Calculated properties

Ti₄CuC₂Sb (space group P6̄m2) / PET-OMat-S (machine-learned potential) (remark: doubtful: the cell is unstable against strain in DFT) / bulk modulus 132 GPa
GaAl3B2P6 (space group P3m1) / DFT (PBEsol) / bulk modulus 100 GPa
RbSnH (space group P2₁/m) / DFT (PBEsol) / bulk modulus 14 GPa
Ba₂CN₂Br₂ (space group C2/m) / DFT (PBEsol) / bulk modulus 36 GPa
Ag₂HgSnSe₂Te₂ (space group Fmm2) / PET-OMAD-S (machine-learned potential) / bulk modulus 46 GPa
Nb₄Co₄Ga₂BiSb (space group I4̄) / PET-OMat-S (machine-learned potential) / bulk modulus 147 GPa
Pt₂GeSi (space group Pmn2₁) / DFT (PBEsol) / bulk modulus 181 GPa
LaRh₂Zn₃ (space group P6/mmm) / PET-MAD-S 1.6 (machine-learned potential) / bulk modulus 104 GPa